Computed values

gas-phase dissociative electron attachment e⁻ + Y(NEtMe)2(OH) → Y(NEtMe)(OH)⁻ + NEtMe; B2GP-PLYP-D3(BJ)//ωB97X-D3(BJ) (remark: not checked against measurements); thermochemical reaction threshold ΔE(0 K) 2.84 eV
gaseous Pt(CO)2(SMe2), name: dicarbonyl(dimethyl sulfide)platinum; G0W0@ωB97X-D3(BJ)//ωB97X-D3(BJ) (remark: not checked against measurements); ionisation energy of occupied level 7, counted from the highest, degenerate levels grouped 13.0 eV; ionisation energy of occupied level 8, counted from the highest, degenerate levels grouped 13.6 eV; ionisation energy of occupied level 9, counted from the highest, degenerate levels grouped 15.0 eV; ionisation energy of occupied level 10, counted from the highest, degenerate levels grouped 15.2 eV; ionisation energy of occupied level 11, counted from the highest, degenerate levels grouped 15.3 eV; ionisation energy of occupied level 12, counted from the highest, degenerate levels grouped 15.4 eV
HZO (HfZrO₄) (Pc, monoclinic), Y–Al defect pair (Y_Zr–Al_Hf), polar orthorhombic phase, Hf and Zr in alternate (001) planes, charge -1, spin 1/2, about C1 symmetry, nucleus: Al with 6 O at 1.91 to 2.02 Å, part of the defect, 1.93 Å from the atom with the most spin; PBEsol on HSE06 geometries (remark: this charge is never the stable one); ²⁷Al quadrupolar coupling constant 3.34 MHz; local spin population from Voronoi analysis -0.007 electrons
Si₀.₅Ge₀.₅(100)(2×1) surface with one chlorine atom bonded to each end of every dimer, Al atom (in C4H10AlO; bonded to O and C, and to Cl of the surface) of reacted AlMe2(OiPr) (split into C4H10AlClO (with Cl from the slab, with no bond to the surface) and CH3 (on Ge)), coverage 0.82 per nm²; HSE06 ΔSCF on r2SCAN+rVV10 geometries (remark: its lab check passed, but had no case like this; one random arrangement of the alloy; its calibration, in a metal, may not carry over; other products may be lower); binding energy E_b of the aluminum 2p3/2 level with respect to the vacuum level of the surface without adsorbates (calibrated to one measured line) 79.67 eV
added Mn atom in organosilicate glass (SiCOH), methyl-to-silicon ratio 2:3, charge +1, mean over cells; DD-PBE0 on r2SCAN geometries (remark: not checked against measurements; the glass is a bond-switching model); diffusion barrier for 10 Å of travel starting at the global-minimum site 0.75 eV
alpha-Al2O3 (R-3c), Bi on Al's site, net spin 0 μB at charge 0 and 1 μB at charge -1; DD-r2SCAN + one-dimensional multiphonon theory with HSE06 coupling (remark: from an extrapolated curve; depends on where the coupling is taken; such values missed their lab check badly, and real capture can be far faster); electron capture cross section by direct multiphonon emission at 300 K for the defect in charge state 0 1e-17 cm²
2D Sn₂SeTe (SnS prototype), top Sn+Se, bottom Sn+Te, in a form with no polar shift, on the polar form's lattice; r2SCAN+rVV10 (remark: not checked against measurements); E − E_polar 101.63 meV per 4-atom cell
a-La₂O₃/a-HfO₂ interface with a nearby oxygen vacancy, 0.5 Å into the amorphous La2O3 from interface 1, at a site bonded to 1 Hf + 3 La, Fermi level at the VBM of amorphous La2O3, against O2 molecules; r2SCAN (remark: one site in one model; a lower structure may be missing; not checked against measurements); defect formation energy E_f for q = +2 0.98 eV
In-Ga-Zn oxide (amorphous, 1:1:4 metal atomic ratio), Zn atom (bonded to 4 O; 3.24 Å from the defect) at an O vacancy (charge +2; the missing O was bonded to 1 In, 1 Ga and 2 Zn; nearest metals Zn at 2.1 Å, Zn at 2.3 Å, Ga at 2.3 Å, In at 2.6 Å and Ga at 2.9 Å); HSE06 on r2SCAN geometries (remark: such values missed their lab check; a learned potential made the glass); zinc-67 quadrupolar coupling C_Q -11.1 MHz
Si(111), with one H on each top Si atom, after 5.2 exchanges per nm² of H for Br, one impact of a neutral 25 eV Ar atom, incident along the normal, on a line that passes 0.73 Å from Br 2.2 Å above the top and 0.72 Å from Si at the top, slab at 0 K, depths below the host's highest atom, negative above it; r2SCAN molecular dynamics (remark: one trajectory, not a mean); ΔE_pot at 139.9 fs 14.19 eV; ΔE_pot at 474.3 fs 9.05 eV
Ge(110) surface covered with adsorbed hydrogen, neutral Ga atom on Ge's site, 1.36 nm² cell; r2SCAN+rVV10 (remark: this method missed its lab check); segregation energy, 6th atomic layer → first (top) atomic layer (negative = favourable) 0.28 eV; E_seg (layer 6 → layer 2), negative if favorable 0.09 eV; E_seg(6→3), negative = favourable 0.04 eV; segregation energy from layer 6 to layer 4, negative if favorable 0.00 eV; segregation energy from the sixth atomic layer to the top atomic layer, with that site's H released to the gas as ½ H₂ (negative if favourable) 0.12 eV
AlSb (F-43m) with Ge on 3.12% of the Al sites (5.4×10²⁰ cm⁻³), periodic array of neutral dopants, at the undoped r2SCAN+rVV10 lattice, no spin-orbit coupling; r2SCAN (remark: not checked against measurements); doping-induced shift of the lowest level of the split conduction band edge (minority spin) -0.439 eV; spectral weight carried by the lowest level split from the bottom of the conduction band, for minority spin 10 %; shift of the second-lowest minority-spin CBM-derived level upon doping 0.013 eV; minority-spin spectral weight of the second-lowest level of the split conduction band edge 88 %
cubic OsAl (Pm3̄m, cubic), Rh dissolved, rich limits set by the pure elements or spontaneous vacancies, ignoring other compounds; RPBE on r2SCAN geometries (remark: the same calculation in r2SCAN missed its lab check); Os-rich equilibrium activation enthalpy of diffusion via V_Os, with its most stable site as the zero of energy 3.97 eV; equilibrium activation energy Q for diffusion via Os vacancies in the Al-rich limit, measured from its lowest-energy site 3.24 eV
one extra Ni atom in organosilicate glass (SiCOH) with a 1:1 methyl:Si ratio, charge 0, mean over cells' lowest sites; PBEsol on r2SCAN geometries (remark: not checked against measurements; the glass is a bond-switching model); formation energy in the Ni-rich limit (bulk Ni reference) 2.82 eV; solution energy relative to a free Ni atom -2.64 eV
initially bare InP(110), after adsorbing 10.9 I per nm², reaction I(g) → I(surface), 1.47 nm² cell; r2SCAN+rVV10 (remark: this method missed its lab check on metals; a rebuilt layer, which a real surface needn't reach); mean energy of reaction for building up this coverage from zero -2.10 eV
bare W(110) surface, O atom (bonded to 3 W of the surface) of reacted SOCl2 (split into S (on W), O (on W) and 2 × Cl (on W)), coverage 0.88 per nm²; PBEsol ΔSCF on r2SCAN+rVV10 geometries (remark: not checked against measurements; other products may be lower); O 1s binding energy shift relative to O bonded to S in gas-phase SOCl₂ (work function of the adsorbate-free surface added) -3.50 eV